{"compound": "C-type yttrium oxide", "system": "complex of N on the O site and an O vacancy, charge +1, atom: Y with 1 N at 2.17 Å and 4 O at 2.18 to 2.31 Å, 2.2 Å from the defect", "method": "HSE06 ΔSCF on r²SCAN geometries", "remark": "such values missed their lab check, which had only other elements", "ΔE_B(Y 3d) relative to the same site in the perfect lattice [eV]": -0.44, "Y 3d core-level shift with respect to the site-averaged pristine bulk value [eV]": -0.47}